Simulation summary

| Compound | Space group | Case | Method | Energy of a vacancy of N with the RPA's correction [eV] |
|---|---|---|---|---|
| MgN2Zr | R-3m | neutral vacant N site | r2SCAN with the RPA's correction | 3.69 |
| BaCoN | P4/mmm | neutral vacant N site | r2SCAN with the RPA's correction | 3.29 |
| CaN2Zr | R-3m | neutral vacant N site | r2SCAN with the RPA's correction | 3.17 |
| NaBeN | Cmce | neutral N vacancy | r2SCAN with the RPA's correction | 4.10 |
| HfN2Sc | R-3m | neutral vacant N site | r2SCAN with the RPA's correction | 4.33 |
| Hf6N8Sc | Fm-3m | neutral vacant N site | r2SCAN with the RPA's correction | 3.70 |
| N3NbZr2 | I4/mmm | neutral vacant N site | r2SCAN with the RPA's correction | 1.73 |
| cubic antiperovskite AsMg3N | - | neutral vacant N site | r2SCAN with the RPA's correction | 4.38 |
| c-N4Zr3 | - | neutral vacant N site | r2SCAN with the RPA's correction | 2.59 |
| rhombohedral LaN3W | - | neutral vacant N site | r2SCAN with the RPA's correction | 1.72 |